Computed values

formula	case	theory	remark	result
Ge(111) surface with each topmost Ge atom bonded to one H atom	etch step (*Ge)SiCl3 → *GeCl + SiCl2(g) (SiCl2 leaving), 1.25 nm² slab model	r2SCAN+rVV10	its k-points omit Γ, so the gap may be too wide	highest occupied level of the slab (before the step, relative to vacuum) -4.97 eV; lowest unoccupied level of the slab (before the step, relative to vacuum) -3.48 eV; highest occupied level of the slab (after the step, with any gaseous product gone, relative to vacuum) -4.99 eV; lowest unoccupied level of the slab (after the step, with any gaseous product gone, relative to vacuum) -3.50 eV
H-terminated Si(100)-(2×1) with one H per dimer atom	reaction Si-H* + SiH3(NMe2) → Si-SiH3* + HNMe2 (ligand exchange on a hydrogen-ended surface), lateral cell size 1.18 nm²	r2SCAN+rVV10	its k-points omit Γ, so the gap may be too wide	highest occupied level of the slab (before the step, relative to vacuum) -5.25 eV; lowest unoccupied level of the slab (before the step, relative to vacuum) -3.56 eV; highest occupied level of the slab (after the step, with any gaseous product gone, relative to vacuum) -5.27 eV
chlorinated α-Al2O3(0001) with surface densities of 5.1 nm⁻² terminal Cl and 5.1 nm⁻² bridging OH	reaction O-H* + ZrCl4 → O-ZrCl3* + HCl (first ligand exchange), lateral cell size 1.37 nm²	r2SCAN+rVV10	-	highest occupied level of the slab (before the step, relative to vacuum) -8.76 eV; lowest unoccupied level of the slab (before the step, relative to vacuum) -2.81 eV; highest occupied level of the slab (after the step, with any gaseous product gone, relative to vacuum) -7.89 eV; lowest unoccupied level of the slab (after the step, with any gaseous product gone, relative to vacuum) -4.46 eV
SiC (4H polytype, (0001) surface, each top Si singly H-terminated)	etch step (*C)3Si• + SF6(g) → (*C)3SiF + SF5(g) (the dangling bond taking F from SF6), 0.98 nm² slab model	r2SCAN+rVV10	on the hexagonally stacked one of this polytype's two terraces	highest occupied level of the slab (after the step, with any gaseous product gone, relative to vacuum) -6.31 eV; lowest unoccupied level of the slab (after the step, with any gaseous product gone, relative to vacuum) -3.49 eV; change in the cell's outward dipole (after the step, with any gaseous product gone, from the surface before the step) -0.10 e Å